{"compound": "reaction Al(CH3)2Cl* → Al(CH3)Cl* + CH3* on Al-terminated θ-CuAl2(001) precovered with 1.1 iPr-amd per nm²", "system": "1.83 nm² cell, iPr-amd: N,N'-diisopropylacetamidinate", "method": "optB88-vdW//rev-vdW-DF2", "remark": "the same calculation in rev-vdW-DF2 missed its lab check on clean surfaces' barriers", "activation barrier from the adsorbed reactant [eV]": 0.54, "energy of the transition state relative to the gas-phase reactant [eV]": -0.95}
{"compound": "CH3N(CH3)CHC(CH3)O* dissociating to N(CH3)2* + CH3C(CH)O* on Al/Cu-terminated η2 CuAl(001) in the b < c < a axis convention", "method": "rev-vdW-DF2", "remark": "this method missed its lab check", "activation barrier from the adsorbed reactant [eV]": 0.68}
{"compound": "*CH3CH2CH2CH3 → *CH3CH2CH2CH2 + *H on the Co/Si-terminated CoSi2(110) facet", "method": "optB88-vdW//rev-vdW-DF2", "remark": "the same calculation in rev-vdW-DF2 missed its lab check", "activation barrier from the adsorbed reactant [eV]": 1.06, "energy of the transition state relative to the gas-phase reactant [eV]": 0.52}
{"compound": "the reaction HCOOH* → COOH* + H* on Ru(10-15) precovered with 1.8 acac per nm²", "system": "1.69 nm² cell, acac: acetylacetonate", "method": "RPBE//rev-vdW-DF2", "remark": "the saddle is mainly another motion than the bond's breaking", "activation barrier from the adsorbed reactant [eV]": 0.10, "reverse activation barrier from the separately adsorbed products [eV]": 0.93}
{"compound": "the reaction BH2N(C(CH3)(NCH(CH3)2))(CH(CH3)2)* → iPr-amd* + BH2* on Co(0001)", "system": "iPr-amd: N,N'-diisopropylacetamidinate", "method": "rev-vdW-DF2", "remark": "this method missed its lab check; a lower, chelated state may have been missed", "activation barrier from the adsorbed reactant [eV]": 1.00}
{"compound": "H loss from adsorbed SiH3CH3 to give SiH2CH3* and H* on the Ni/Si termination of NiSi(111) after preadsorption of 2.6 PF3/nm²", "system": "1.16 nm² surface supercell", "method": "RPBE//rev-vdW-DF2", "remark": "the reactant is unbound in this method, so this means little", "activation barrier from the adsorbed reactant [eV]": 0.68}
{"compound": "the reaction Ta(CH3O)4(NH3)* → Ta(CH3OH)(CH3O)3(NH2)* on N-terminated ε-TaN(10-11)", "method": "r²SCAN+rVV10//rev-vdW-DF2", "remark": "the same calculation in rev-vdW-DF2 missed its lab check", "activation barrier from the adsorbed reactant [eV]": 1.09}
{"compound": "the reaction Ir(MeCp)(chd)* → Ir(cyclo[CH2CHCHCHCHCH])(MeCp)* + H* on Ir(111) precovered with 5.6 CO per nm²", "system": "1.61 nm² cell, chd: 1,3-cyclohexadiene", "method": "rev-vdW-DF2", "remark": "this method missed its lab check on clean surfaces' barriers; includes a transfer of charge that depends on the cell, and is probably overstated", "activation barrier from the adsorbed reactant [eV]": 0.07}
{"compound": "elementary step SiClOCH3* → CH3O* + SiCl* over silicon-terminated ZrSi2(021) indexed with c < a < b", "method": "RPBE//rev-vdW-DF2", "remark": "the barrier may be too low, as DFT didn't follow the whole path", "activation barrier from the adsorbed reactant [eV]": 0.87}
{"compound": "elementary step Mo(CH2CHCH2)3(CH2CHCH)* → Mo(CH2CHCH2)3* + CH2CHCH* on Mo(110) at an O precoverage of 9.1 nm⁻²", "system": "1.75 nm² surface supercell", "method": "optB88-vdW//rev-vdW-DF2", "remark": "the same calculation in rev-vdW-DF2 missed its lab check on clean surfaces' barriers", "activation barrier from the adsorbed reactant [eV]": 0.54, "reverse activation barrier from the separately adsorbed products [eV]": 1.21}
{"compound": "reaction Ru(Me-amd)(CO)2* → Ru(Me-amd)(CO)* + CO* on Al/Ru-terminated RuAl(110)", "system": "Me-amd: N,N'-dimethylacetamidinate", "method": "optB88-vdW//rev-vdW-DF2", "remark": "the same calculation in rev-vdW-DF2 missed its lab check; an earlier saddle may be higher", "activation barrier from the adsorbed reactant [eV]": 0.35}
{"compound": "reaction AlH2(EtCp)* → AlH(EtCp)* + H* on Al/Co-terminated CoAl(110)", "method": "RPBE//rev-vdW-DF2", "remark": "an adsorbate's ring lies on the surface, and has nearly left its metal", "activation barrier from the adsorbed reactant [eV]": 0.05}
{"compound": "the reaction CFO* → CO* + F* on Pt(111)", "method": "rev-vdW-DF2", "remark": "this method missed its lab check", "activation barrier from the adsorbed reactant [eV]": 0.28}
{"compound": "elementary step *H2O2 → 2 *OH on Rh(111) in the presence of 3.0 preadsorbed CH2CHCH2 species per nm²", "system": "1.01 nm² surface supercell", "method": "r²SCAN+rVV10//rev-vdW-DF2", "remark": "the same calculation in rev-vdW-DF2 missed its lab check on clean surfaces' barriers; the slab's lower magnetic state isn't used", "activation barrier from the adsorbed reactant [eV]": 0.10, "reverse activation barrier from the separately adsorbed products [eV]": 3.17}
{"compound": "reaction Ti(C6H6)2* → Ti(cyclo[CCHCHCHCHCH])(C6H6)* + H* on Si-terminated C54-TiSi2(111) precovered with 1.7 C6H6 per nm²", "system": "1.82 nm² surface supercell", "method": "rev-vdW-DF2", "remark": "this method missed its lab check on clean surfaces' barriers; the barrier may be too low, as DFT didn't follow the whole path", "activation barrier from the adsorbed reactant [eV]": 0.61}
{"compound": "*HCO → *CO + *H on Mo5Si3(110) (Si-terminated)", "method": "rev-vdW-DF2", "remark": "this method missed its lab check", "activation barrier from the adsorbed reactant [eV]": 0.73}